cubic GaTi7N2 (Fm-3m) by r²SCAN -> field gradient Vzz (Ga) 0.00 ×10²¹ V/m², field gradient Vzz (N) 0.00 ×10²¹ V/m²
rhombohedral CrNa2KBr6 (R3) by r2SCAN+U+rVV10 -> magnetic moment 0.3 μB per atom
monoclinic iodosyl sulfate (C2/c) by r2SCAN+rVV10 shifted to the HSE06 gap -> onset of direct absorption at 1 per μm 3.24 eV, calculated onset above band gap 0.16 eV, onset of direct absorption at 10 per μm 3.59 eV, direct absorption at 589 nm 0.00 per μm, efficiency of an ideal solar cell 0.5 μm thick by direct absorption 2.3 %
orthorhombic Ag2BO2F (Cmcm) by r²SCAN -> electrons per atom (filled shells, F 2p) 5.5, band centre from the valence band top (filled shells, F 2p) -5.87 eV
cubic Rb2FrSb (Fm-3m) by r2SCAN+rVV10 shifted to the HSE06 gap -> direct absorption at 589 nm 16 per μm, efficiency of an ideal solar cell 0.5 μm thick by direct absorption 28.4 %
monoclinic RbSe6 (C2/c) by r2SCAN+rVV10 -> nearest neighbours (Se–Se) 2.34 Å, nearest neighbours (Rb–Se) 3.43 Å
monoclinic K2C4O2S2·2H2O (P2_1/c) by r2SCAN+rVV10 -> gap slope with pressure -223 meV/GPa, calculated gap slope with log volume 3.85 eV, calculated least direct gap slope with log volume 3.85 eV, hydrostatic bulk modulus 17.2 GPa
rhombohedral BiCe6S12 (R-3) by r2SCAN+rVV10 -> magnetisation 0.071 T, spin polarisation at Fermi level 100 %